First-principles data

HSE06 hybrid DFT run on Na2HgF4 (sodium mercury fluoride) (Cmmm, no. 65) finished: calculated lowest direct bandgap = 4.28 eV
HSE06 hybrid DFT run on Li2NiH6 (lithium nickel hydride) (Fm-3m, no. 225) finished: calculated lowest direct bandgap = 5.07 eV
r2SCAN meta-GGA run on scheelite-type sodium technetate(VII) (I4_1/a, no. 88) finished: calculated lowest direct bandgap = 3.19 eV
HSE06 hybrid DFT run on Mn2(CO3)F2 (C2, no. 5) finished: calculated lowest direct bandgap = 4.76 eV